We ran LDA on a slab cut parallel to the (001) plane of Rh1 Sb1 (film thickness ~10 Å) (remark: doubtful) and found that its DOS within ~0.2 eV of EF is 0.439 states/eV per atom.